Simulation summary

gas-phase dissociation GaCl3(py)⁺ → GaCl2(py) + Cl⁺, py: pyridine by ωB97M-V//ωB97X-D3(BJ) (remark: not checked against measurements) => dissociation energy at 0 K 7.75 eV
antipolar orthorhombic (Pbca) ZrO2 with La on 6.25% of the cation sites, Y on 6.25% of the cation sites and compensating vacancies on 3.12% of the O sites, stress-free, one quasi-random Zr28La2Y2O62 cell by r2SCAN meta-GGA (remark: not checked against measurements) => smallest of the three pseudocubic lattice parameters 5.150 Å, intermediate pseudocubic lattice constant 5.164 Å, longest edge of the pseudocubic cell 5.276 Å
bare Cu(111), C atom (in C2H5; bonded to 2 H and C, and to 3 Cu of the surface) of reacted ZnEt2 (split into C2H5Zn (on Cu) and C2H5 (on Cu)), coverage 0.67 per nm² by RPBE ΔSCF on r2SCAN+rVV10 geometries (remark: not checked against measurements; other products may be lower) => core-level C 1s binding-energy shift (relative to C bonded to 2 H, C and Zn in gaseous ZnEt2, after adding the adsorbate-free surface's work function) -1.06 eV
the reaction MoO2I* → MoOI* + O* on Mo(110) by optB88-vdW//rev-vdW-DF2 (remark: this method puts whole depositions too far uphill; a bond is so stretched that an adsorbate may be little more than its pieces) => reaction energy relative to isolated adsorbed species, without coadsorbate interactions -0.42 eV
the reaction AlF3* → AlF2* + F* on Al-terminated Al3Ta(110) by r2SCAN+rVV10//rev-vdW-DF2 (remark: the same calculation in rev-vdW-DF2 missed its lab check; the top lies below the separated reactants or products) => forward barrier Ea,fwd, referenced to the adsorbed reactant 0.85 eV, ETS − E(gas-phase reactant) -1.84 eV
non-crystalline In–Ga–Zn oxide with [In]:[Ga]:[Zn] = 1:2:1, In atom (neighbours O at 2.07, 2.08, 2.36, 2.39 and 2.39 Å; nearest metal Ga at 3.05 Å; 2.01 Å from the defect) at an O vacancy (charge +1; the missing O was bonded to 1 In and 2 Ga; nearest metals Ga at 1.7 Å, In at 2.0 Å, Ga at 2.4 Å, Zn at 2.7 Å and Ga at 3.6 Å) by HSE06 on r2SCAN geometries (remark: not checked against measurements; a learned potential made the glass; this method's Ga and In couplings were 30 to 70% too small in two measured radicals; the isotropic part lacks core polarization; this form is never the stable one in HSE06) => isotropic hyperfine constant A_iso of ¹¹⁵In 1287 MHz, principal ¹¹⁵In hyperfine coupling constant of least magnitude 1234 MHz, ¹¹⁵In HFCC (intermediate-magnitude principal component) 1236 MHz, ¹¹⁵In HFCC (largest-magnitude principal component) 1390 MHz
surface pair a-Si3N4 (NH2 at 4.3 nm⁻², NH at 4.3 nm⁻²) versus a-SiO2 (OH at 4.1 nm⁻²), initial uptake of MoO2Br2 with no inhibitor, precursor pressure at the surface 10 Pa by transition-state theory on optB88-vdW//r2SCAN+rVV10 (no better than guessing on published processes) (remark: r2SCAN+rVV10 missed its lab check on sticking probabilities; first steps on ideal surfaces, not a film's selectivity; one patch of a glass that a learned potential made; the limits are for a further step that takes 1 s or no time; the slab has a lower form; this approach missed its lab check on selectivity) => lower bound on log₁₀(r_Si3N4/r_SiO2) at 250 °C 2.3, lower bound on log₁₀(r_Si3N4/r_SiO2) at 400 °C 2.9, lower bound on log₁₀(r_Si3N4/r_SiO2) at 550 °C 3.1, upper estimate of the log10 relative uptake rate, Si3N4 versus SiO2, at 250 °C 5.1, upper estimate of the log10 relative uptake rate, Si3N4 versus SiO2, at 400 °C 5.1, upper estimate of the log10 relative uptake rate, Si3N4 versus SiO2, at 550 °C 5.0
a-In-Ga-O (cation ratio In:Ga = 3:1), O atom (bonded to 2 In and 1 Ga; 3.78 Å from the defect) at an O vacancy holding two H (charge 0; as two H on metals; the missing O was bonded to 2 In and 2 Ga; nearest metals Ga at 2.1 Å, In at 2.1 Å, Ga at 2.2 Å, In at 2.5 Å and Ga at 3.3 Å) by r2SCAN meta-GGA (remark: not checked against measurements; a learned potential made the glass; with the core hole its sign may differ) => ΔEB(O 1s, initial state) with respect to the pristine-film O average -0.33 eV, initial-state oxygen 1s core-electron binding energy minus that of the same atom without the defect -0.04 eV
α-cristobalite SiO2(101) with 4.9 single silanols per nm², reaction O-WF5* + SiH4 → O-WHF4* + SiH3F (ligand swap with a co-reactant; following O-H* + WF6 → O-WF5* + HF; the grafted W is bonded to one O of the surface), 1.63 nm² cell by r2SCAN+rVV10 => Bader partial charge of the reacting tungsten atom at the transition state 3.31 e, Bader partial charge of the reacting fluorine atom at the transition state -0.76 e, Bader partial charge of the reacting silicon atom at the transition state 2.86 e, Bader partial charge of the reacting hydrogen atom at the transition state -0.55 e
fcc Ir(111) / one sheet of graphene / fcc Ir(111) junction, listed from the bottom up, matched at 13:16:13 surface cells, strained by up to 0.2%, each crystal's close-packed rows turned from the last one's by 14° then 14°, the two leads aligned, taking the sheet's zigzag rows by r2SCAN + Landauer transport (remark: this method missed its lab check on sharp joins of pure metals; an idealized interface; a layer is distorted or partly rebuilt; a lower structure may exist) => specific resistance 2.28 fΩ m², R̄ 81.2 %, area-normalised Landauer conductance, G/A 0.3557 ×10¹⁵ S/m²
aqueous oxidation of the Si-H bond of Si(OSiH3)3-H (a cluster model of silicon's native oxide) by ClO⁻, 1 M etchant, +3 explicit H2O, multi-step oxidation by LC-ωPBE-D3(BJ)/SMD//B3LYP-D4 (remark: this method missed its lab check) => G(reactant complex) − G(separated reactants) at 25 °C 42.7 kJ/mol, Gibbs free energy change at 25 °C from the separated reactants to transition state 1 (Si-O bond-forming step) 48.7 kJ/mol, ΔG(separated reactants → intermediate adduct) at 25 °C 37.9 kJ/mol, Gibbs energy of the second transition state relative to the separated reactants (H-O forms, Si-H breaks and O-Cl breaks, 25 °C) 93.7 kJ/mol, ΔGPC relative to isolated reactants (T = 25 °C) -401.7 kJ/mol
non-crystalline In–Ga–Zn oxide with [In]:[Ga]:[Zn] = 1:3:6, Zn atom (bonded to 4 O at 1.87 to 2.08 Å), non-defective cell, melt-quench realization 1 by LAK on r2SCAN geometries (remark: such values missed their lab check; a learned potential made the glass; the sign means little, as η is near 1) => ⁶⁷Zn quadrupolar coupling constant C_Q 25.2 MHz